Q: What does r2SCAN give for Cu2AgPSe4 (#121) (temperature: 600, carriers: holes, doping: 19)?
A: The mobility of holes at 600 K by AMSET along the second-best axis is 35 cm²/(V s), the share of polar phonons in the pure crystal's scattering of holes at 600 K is 83 %, the rate at which polar phonons scatter holes in the pure crystal at 600 K is 53.5 per ps, the mobility with 10¹⁹ holes per cm³ at 600 K by AMSET is 26 cm²/(V s), the conductivity with 10¹⁹ holes per cm³ at 600 K by AMSET is 41 S/cm and the peak power factor with holes at 600 K by AMSET along the best axis is 37.4 μW/(cm K²).

Q: What does r2SCAN give for ordered W0.5Mo0.5I2 (#36) (temperature: 600, carriers: holes, doping: 19)?
A: The mobility of holes at 600 K by AMSET along the second-best axis is 0.0 cm²/(V s), the share of polar phonons in the pure crystal's scattering of holes at 600 K is 87 %, the rate at which polar phonons scatter holes in the pure crystal at 600 K is 184.7 per ps, the mobility with 10¹⁹ holes per cm³ at 600 K by AMSET is 0.0 cm²/(V s), the conductivity with 10¹⁹ holes per cm³ at 600 K by AMSET is 0.00 S/cm and the peak power factor with holes at 600 K by AMSET along the best axis is 0.9 μW/(cm K²).

Task: estimate the r2SCAN result for RhYTe (#216) (temperature: 600, carriers: holes, doping: 19).
Answer: mobility of holes at 600 K by AMSET along the second-best axis 172 cm²/(V s), share of polar phonons in the pure crystal's scattering of holes at 600 K 98 %, rate at which polar phonons scatter holes in the pure crystal at 600 K 34.2 per ps, mobility with 10¹⁹ holes per cm³ at 600 K by AMSET 124 cm²/(V s), conductivity with 10¹⁹ holes per cm³ at 600 K by AMSET 199 S/cm and peak power factor with holes at 600 K by AMSET along the best axis 30.6 μW/(cm K²)